Calculated properties

r2SCAN predicts that the (100) surface of Sr2ScO3Cl (space group P4/nmm) (4.1 Å film) has a γ_surf of 0.75 J/m². r2SCAN predicts that the (100) surface of MgNiSn2 (space group Cmmm) (9.2 Å film) has a workfunction of 4.20 eV. r2SCAN predicts that a neutral Sb vacancy in RbK2SbBr6 (space group R3) (40 atoms per supercell) has a net spin magnetization integrated over the cell of 3 Bohr magnetons and a maximum spin magnetic moment on a single atom of 0.436 Bohr magnetons. r2SCAN gives a neutral Al vacancy (next to 9 Al, 1 Fe and 1 Mn) in MnFeAl12 intermetallic (space group Amm2) (28 atoms per supercell) a DOS within ~0.4 eV of E_F of 0.347 states/eV per atom. SevenNet-l3i5 (machine-learned potential) predicts that the scandium nickel germanide ScNi2Ge2 (space group I4/mmm) has an incompressibility of 116 GPa. PBEsol predicts that a neutral Au vacancy (next to 6 Au, 2 Ga and 6 Mg) in Mg5Au6Ga intermetallic (space group C2/m) (24 atoms per supercell) (remark: doubtful) has a DOS within ~0.4 eV of E_F of 0.331 states/eV per atom. PBEsol gives a neutral Si vacancy in magnesium palladium silicide Mg2Pd3Si (space group R-3m) (24 atoms per supercell) a DOS within ~0.4 eV of E_F of 0.338 states/eV per atom. PBEsol gives Cr-site Fe (12-fold site) in chromium carbide Cr23C6 (space group Fm-3m) (site fraction 1/23) a substitutional energy of -0.65 eV.